Q: What does HSE06 on r²SCAN+rVV10 geometries give for ZrO2 in the tetragonal P42/nmc phase with 12.5% cerium substitution on the cation sublattice (coherent with the (111) plane of the polar phase at 0% biaxial strain, in its own most stable orientation, one SQS supercell (Zr28Ce4O64)) (remark: not checked against measurements)?
A: The theoretical E_g (counting any defect levels) is 4.12 eV.

Q: What does HSE06 on r²SCAN+rVV10 geometries give for the non-polar Pbcn phase of HfO2 with 12.5% of the cations replaced by La and 12.5% by Ta (zero pressure, one Hf24La4Ta4O64 SQS) (remark: not checked against measurements)?
A: The theoretical E_g (counting any defect levels) is 5.48 eV.

Q: What does DFT (PBEsol) give for (Mg, Ge)-codoped w-GaN with Mg on 8.33% and Ge on 8.33% of cation sites (zero pressure, one Ga40Mg4Ge4N48 SQS) (remark: the same calculation in HSE06 missed its lab check)?
A: The theoretical E_g (counting any defect levels) is 1.51 eV.

Q: What does DFT-LDA give for tetragonal (P42/nmc) HfO2 with La on 6.25% of the cation sites and compensating vacancies on 1.56% of the O sites (clamped to the polar phase's (111) plane at +1% biaxial strain, in its own lowest orientation, one quasi-random Hf30La2O63 cell) (remark: not checked against measurements; the tetragonal cell is distorted, and is tetragonal only on average)?
A: The theoretical E_g (counting any defect levels) is 4.24 eV.

Task: estimate the HSE06 on r²SCAN+rVV10 geometries result for the ilmenite polymorph of LaGaO3 (sp. gr. R-3, zero applied stress) (remark: not checked against measurements; the ilmenite-type cell is probably only metastable; the ilmenite-type cell's phonons weren't tested).
Answer: theoretical E_g 5.38 eV

Task: estimate the HSE06 on r²SCAN+rVV10 geometries result for yttrium-doped wurtzite GaN (33.3% of cation sites) ((0001) film under -3% biaxial strain, one quasirandom Ga32Y16N48 supercell, lowest of the unconstrained polarization-reversal paths found, 48 f.u. reversed).
Answer: theoretical E_g (at the transition state) 3.06 eV

Task: estimate the DFT (PBEsol) result for charge-compensated Ca-doped tetragonal ZrO2 (P42/nmc) with Ca on 3.12% of cation sites and vacancies on 1.56% of O sites (coherent with the (111) plane of the polar phase at -3% biaxial strain, in its own most stable orientation, one SQS supercell (Zr31CaO63)) (remark: not checked against measurements; the tetragonal cell is distorted, and is tetragonal only on average).
Answer: theoretical E_g (counting any defect levels) 3.95 eV

Task: estimate the HSE06 on r²SCAN+rVV10 geometries result for the polar Pca2₁ phase of ZrO2 doped with N on 3.12% of anion sites and compensated by vacancies on 1.56% of O sites (stress: 0, cell: Zr32O61N2, polarization reversal path: lowest found without constraints, formula units switched: 32).
Answer: theoretical E_g (at the transition state) 4.85 eV

Q: What does HSE06 on r²SCAN+rVV10 geometries give for charge-compensated Ba-doped tetragonal ZrO2 (P42/nmc) with Ba on 6.25% of cation sites and vacancies on 3.12% of O sites (coherent with the (111) plane of the polar phase at -2% biaxial strain, in its own most stable orientation, one SQS supercell (Zr30Ba2O62)) (remark: not checked against measurements; the tetragonal cell is distorted, and is tetragonal only on average)?
A: The theoretical E_g (counting any defect levels) is 5.31 eV.

Task: estimate the r2SCAN meta-GGA result for zinc blende AlN co-doped with 16.7% Zn and 8.33% Ta on the cation sites (zero pressure, one Al36Zn8Ta4N48 SQS) (remark: the same calculation in HSE06 missed its lab check).
Answer: theoretical E_g (counting any defect levels) 0.86 eV

Q: What does r²SCAN+rVV10 give for a coherent rutile TiO2/GeO2 multilayer with periodic (001) stacking (C2/m symmetry, alternating blocks of 5 and 1 cation planes, mechanically free) (remark: not checked against measurements)?
A: The theoretical E_g is 2.15 eV.

Q: What does HSE06 on r²SCAN+rVV10 geometries give for Pca21-phase Hf0.5Zr0.5O2 with W on 6.25% and vacancies on 3.12% of the cation sites, the vacancies compensating the dopant charge (stress-free, single Zr15Hf14W2O64 special quasirandom structure, lowest-barrier path found without constraints for polarization reversal in 32 formula units)?
A: The theoretical E_g (at the transition state) is 4.33 eV.

Task: estimate the HSE06 on r²SCAN+rVV10 geometries result for rutile TiO2 with 2 Al for Ti and 1 O vacancy in 16 formula units (lowest arrangement found, (110) film at +1% biaxial strain, space group Cm) (remark: not checked against measurements; the rutile cell can't hold a distortion that may lower it; for one orientation of the dopants).
Answer: theoretical E_g 3.52 eV

Q: What does PBEsol with spin-orbit coupling give for a single-layer NbOI2 sheet with the NbOI2-type lattice (relaxed from an initially polar configuration at a biaxial strain of -4%) (remark: not checked against measurements; it has no polar well)?
A: The theoretical E_g is 0.36 eV.

Task: estimate the r2SCAN meta-GGA result for antipolar o-HfO2 (Pbca) with Ti substituted at 6.25% of the cation sites (coherent with the (111) plane of the polar phase at +3% biaxial strain, in its own most stable orientation, one SQS supercell (Hf30Ti2O64)) (remark: not checked against measurements).
Answer: theoretical E_g (counting any defect levels) 3.20 eV

Task: estimate the HSE06 on r²SCAN+rVV10 geometries result for polar orthorhombic (Pca21) ZrO2 with Mn on 6.25% of the cation sites and compensating vacancies on 3.12% of the O sites (stress-free, one quasi-random Zr30Mn2O62 cell, lowest unconstrained path found for polarization reversal in 32 formula units).
Answer: theoretical E_g (at the transition state) 3.71 eV

Q: What does DFT (PBEsol) give for zinc blende AlN with Zn on 25% of the cation sites and Ta on 12.5% of the cation sites (stress-free, one quasi-random Al30Zn12Ta6N48 cell) (remark: the same calculation in HSE06 missed its lab check)?
A: The theoretical E_g (counting any defect levels) is 0.99 eV.

Q: What does HSE06 on r²SCAN+rVV10 geometries give for the 8-formula-unit cell of α-PbO2-phase TiO2 containing 1 Be and 2 Sb in place of Ti atoms (lowest-energy configuration found, zero stress, space group P1) (remark: not checked against measurements; the α-PbO2-type cell is partly reconstructed; the α-PbO2-type cell's phonons weren't tested)?
A: The theoretical E_g is 4.03 eV.

Q: What does r²SCAN+rVV10 give for Ce-doped anatase TiO2 (4 Ce replacing Ti per 8 f.u.) (stress-free P21 structure, one SQS configuration) (remark: not checked against measurements; the anatase cell is probably only metastable; the anatase cell is partly reconstructed)?
A: The theoretical E_g is 2.02 eV.

Q: What does HSE06 on r²SCAN+rVV10 geometries give for GaN in the flat-layer P6_3/mmc-type hexagonal structure (planarity imposed), with Zn on 16.7% and Si on 16.7% of cation sites (zero pressure, one Ga32Zn8Si8N48 SQS) (remark: this method missed its lab check)?
A: The theoretical E_g (counting any defect levels) is 2.55 eV.

Task: estimate the DFT-LDA result for Mg/O co-substituted B1-Al0.75Sc0.25N (Mg on 2.08% of cation sites, O on 2.08% of anion sites) (zero pressure, one Al35Sc12MgN47O SQS) (remark: the same calculation in HSE06 missed its lab check).
Answer: theoretical E_g (counting any defect levels) 1.67 eV

Q: What does HSE06 on r²SCAN+rVV10 geometries give for monoclinic (P21/c) Hf0.5Zr0.5O2 with La on 6.25% of the cation sites, Ga on 6.25% of the cation sites and compensating vacancies on 3.12% of the O sites (stress-free, one quasi-random Hf14Zr14La2Ga2O62 cell) (remark: not checked against measurements)?
A: The theoretical E_g (counting any defect levels) is 5.40 eV.

Q: What does HSE06 on r²SCAN+rVV10 geometries give for polar orthorhombic (Pca21) HfO2 with Ce on 6.25% of the cation sites (uniform cation-plane-crossing switching path through Pbcm (oxygen crosses), (111) film, ε_biax = -3%, one quasirandom Hf30Ce2O64 cell)?
A: The theoretical E_g (at the transition state) is 4.00 eV.

Task: estimate the HSE06 on r²SCAN+rVV10 geometries result for the polar Pca2₁ phase of Hf0.5Zr0.5O2 with 6.25 cat.% Gd and compensating vacancies on 1.56% of O sites (coherent with the (001) plane of the polar phase at -2% biaxial strain, in its own most stable orientation, one SQS supercell (Hf15Zr15Gd2O63)) (remark: not checked against measurements; 4f levels left out).
Answer: theoretical E_g (counting any defect levels) 4.92 eV